Computed values

Q: What does ωB97X-D3(BJ) give for gaseous Sc(NH2)(NEtMe)2⁻ (doublet, anion of: amidobis(ethylmethylamido)scandium)?
A: The charge on the Sc atom from Hirshfeld population analysis (HPA) is 0.12 e, the sum of Hirshfeld atomic charges in the amido ligand is -0.33 e, the Hirshfeld charge on each ethylmethylamido ligand is -0.39 e, the Sc Hirshfeld spin population is 0.85, the Hirshfeld spin population of the amido group is 0.03 and the Hirshfeld spin population on each ethylmethylamido ligand is 0.05.